With MACE-MPA-0 (machine-learned potential), we obtain for ordered CaTe₀.₅Se₀.₅ (No. 99) (P4mm order with 33% unlike pairs) a formation energy from the elements of -1.83 eV per atom.